Calculated properties

Formula, Space group, Case, experiment, Method, Result
wurtzite cadmium selenide, -, (0001) plane strained biaxially by -3%, "unstrained CdSe (P63mc): a = 6.05 Å, density = 5760 kg/m³", DFT (PBEsol), unit cell dimension a 4.178 Å; c lattice constant 7.226 Å; crystallographic density Dx 5.819 g/cm^3; nearest-neighbor distance averaged over all atoms 2.608 Å; minimum first-shell coordination distance d_min of Cd 2.608 Å; distance from Cd to its farthest first-shell neighbor 2.622 Å
Hf1 Pd1 Ru1 Si2, I-4m2, -, -, DFT (PBEsol), elastic stiffness c33 349.0 GPa; elastic stiffness c44 72.81 GPa; ν_VRH 0.311; longitudinal wave velocity of the polycrystalline aggregate 5.716 km/s; transverse wave speed cT in a polycrystalline solid 2.991 km/s; θD from elastic constants 403.1 K
fcc palladium, -, -, "shear modulus = 43.5 GPa (fcc), Young's modulus = 124 GPa (298 K), C11 = 234.1 GPa, C12 = 176 GPa (cubic, single crystal)", DFT (PBE), DOS within ~0.2 eV of EF 2.228 states/eV per atom; mean Fermi speed 2.756 10⁵ m/s; isotropic shear modulus μ (Hill approximation) 42.06 GPa; isotropic Young's modulus in the Voigt–Reuss–Hill (VRH) scheme 116.5 GPa; elastic stiffness c11 199.9 GPa; elastic stiffness c12 152.7 GPa
CsCl-type RuGa, -, -, -, PW91, elastic stiffness c44 104.7 GPa; direction-averaged Drude plasma frequency 7.304 eV; (ρλ)_avg over directions 5.839 10⁻¹⁶ Ω m²; ν_VRH 0.308; longitudinal wave velocity of the polycrystalline aggregate 5.624 km/s; transverse wave speed cT in a polycrystalline solid 2.959 km/s